Calculations on hexagonal NiMoP (space group #189) with r2SCAN yield a superconducting temperature at other mu star (0.10) of 12 K and a superconducting temperature at other mu star (0.16) of 6.8 K.
Calculations on tetragonal VMnMg6O8 (space group #123) (at T = 300 K) with r2SCAN+U yield a frequency below which heat is carried in 100 nm grains (50%) of 174 cm-1 and a frequency below which heat is carried in 100 nm grains (90%) of 360 cm-1.
With r2SCAN, we obtain for SrLa3MgAlO8 (space group Amm2) an electronic permittivity of 4.25, an ionic permittivity of 29.6, a refractive index of 2.06, a birefringence of 0.066, a reflectance below the gap of 0.120 and an electronic polarisability of 22.8 Å³ per formula unit.
With HSE06, we obtain for orthorhombic Co2Sr3O5Cl2 (space group #44) an electronic permittivity of 4.65, a refractive index of 2.16, a birefringence of 0.298, a reflectance below the gap of 0.134 and an electronic polarisability of 24.1 Å³ per formula unit.